Task: estimate the HSE06 ΔSCF on r2SCAN geometries result for a nearest-neighbor Be<sub>B</sub>–H<sub>i</sub> pair in hexagonal boron nitride (at the measured lattice, charge 0, atom: N with 1 H at 1.03 Å, 2 B at 1.48 Å and 1 Be at 1.65 Å, 1.0 Å from the defect) (remark: such values missed their lab check).
Answer: N 1s core-level shift (CLS) referenced to the ideal bulk crystal 1.32 eV

Q: What does HSE06 ΔSCF on r2SCAN+rVV10 geometries give for an N atom (in C8H19N2OW; bonded to C and W, and to Ga of the surface) of the adsorbed product of the step O-W(NtBu)2(NMe2)* + H2O → O-W(NtBu)2(OH)* + HNMe2 (earlier: W(NtBu)2(NMe2)2 binds at O-H and loses NMe2 as HNMe2) on amorphous InGaZnO4 with 6.9 OH per nm² (coverage 0.86 per nm²) (remark: not checked against measurements; one small patch, and a learned potential made the glass; the surface is metastable, as it has a lower form; the product may have lower forms)?
A: The core-level N 1s binding-energy shift (relative to N bonded to C and W in gaseous W(NtBu)2(NMe2)2) is 0.11 eV.